Simulation summary

We ran r²SCAN on the (111)-plane intrinsic stacking fault in a random Cd$_{0.5}$Hg$_{0.5}$Te solid solution with the zinc blende structure (without segregation) and found that its normal displacement across the fault (positive for expansion) is 0.021 Å.
When the antiphase boundary on (112) in cubic AlSb (aluminum antimonide) in F$\bar{4}$3m (mean of two inequivalent boundaries) is calculated with r²SCAN, the dilatation normal to the fault plane is 0.057 Å.
We ran r²SCAN on the inclusion of four hexagonally stacked layers on (111) in cubic C (carbon) in Fd$\bar{3}$m (both faces together) and found that its dilatation normal to the fault plane is 0.114 Å.
When the intrinsic stacking fault on (111) in cubic SiC (silicon carbide) in F$\bar{4}$3m (with 10×10²⁰ free electrons per cm³) is calculated with r²SCAN, the dilatation normal to the fault plane is 0.017 Å.
When the inversion domain boundary of the type IDB* on (10-10) in hexagonal CdS (cadmium sulfide) in P6$_{3}$mc (under 2% tensile biaxial strain in the plane) is calculated with r²SCAN, the dilatation normal to the fault plane is 0.088 Å.
When the coherent twin boundary on (112) in cubic Mo (molybdenum) in Im$\bar{3}$m is calculated with r²SCAN (remark: rough), the dilatation normal to the fault plane is 0.07 Å.
We ran r²SCAN on the antiphase boundary on (110) in InSb in F-43m (after sliding sideways from the ideal structure, under 2% compressive biaxial strain in the plane) and found that its dilatation normal to the fault plane is 0.032 Å.
We ran r²SCAN on the coherent twin boundary on (111) in cubic Rh (rhodium) in Fm$\bar{3}$m (under 3% compressive strain along the plane's normal, counting the work against that constant stress) (remark: rough) and found that its dilatation normal to the fault plane is -0.01 Å.